At the HISS+SOC level, trigonal MoNbSe₃Te (P3m1, No. 156) ((0001) biaxial strain, ε = -3%) shows a theoretical energy band gap of 0.00 eV. According to LDA, hexagonal Ga₂Zr (P6/mmm, No. 191) (shear strain of +1.5% between the [0001] and [112̄0] directions) has a theoretical energy band gap of 0.00 eV.